Calculated properties

CoPdRhV (Pmmm)
functional: DFT-r2SCAN
remark: doubtful
magnetic moment: 0.19 μB/atom

Ag6GaHg (P4/mmm)
functional: DFT-HSE06
lowest optical phonon at the zone centre (negative if imaginary): 59.03 cm⁻¹

CdO4Zn3 (P-4m2), -2.25% (001) biaxial strain, out-of-plane dimension fixed
functional: WC
energy relative to the unstrained cell: 11.70 meV/atom
mean in-plane stress, positive in tension: -6.856 GPa

Co2Ni3Pt2 (R3m)
functional: DFT-PBEsol
computed band gap: 0.00 eV

Sr3NbN3 (Cmcm)
functional: PET-OMat-S (machine-learned potential)
volume: 20.4 Å³/atom

Fr2I3K (P-3m1), P3m1-type order, 33% pairs of dissimilar atoms
functional: PET-MAD-S 1.6+D3(BJ) (machine-learned potential)
elastic constant C44: 10.04 GPa
highest zone-centre vibration of the computed cell: 116.3 cm⁻¹
energy relative to the P-3m1 order with 33% unlike pairs: 0.706 meV/atom
Poisson's ratio (Hill average): 0.270
longitudinal speed of sound in a polycrystal: 1.993 km/s
transverse speed of sound in a polycrystal: 1.119 km/s

CoPt6In (P4/mmm), +0.5% biaxial strain in the (001) plane
functional: DFT-r2SCAN
remark: not the ground state
volume: 15.4 Å³/atom

Al3CeNi2 (P6/mmm)
functional: DFT-HSE06
remark: doubtful: it includes the strain energy of another functional's geometry
formation energy: -0.67 eV/atom

As4HgIn4Se (R3m)
functional: PET-OMat-S+D3(BJ) (machine-learned potential)
bulk modulus: 52 GPa

C6H22Br4N2Sn (P-1)
functional: rVV10
electron effective mass: 0.97 m_e

AlGaN2Sn6 (Amm2)
functional: MS1
remark: doubtful
density of states within about 0.2 eV of the Fermi level: 0.373 states/eV per atom

TaWTi3C5 (R3m)
functional: DFT-r2SCAN
volume: 10.4 Å³/atom